| Crystal | Space group | Theory | Density [g/cm³] | Mean distance to the nearest neighbour [Å] | Lattice constant a [Å] | Lattice constant b [Å] | Lattice constant c [Å] | Mean distance from the Pb site to its 3 nearest neighbours [Å] |
|---|---|---|---|---|---|---|---|---|
| SnPbSeTe | Pmn21 | rVV10 | 6.803 | 2.961 | 4.488 | 12.35 | 4.691 | 3.131 |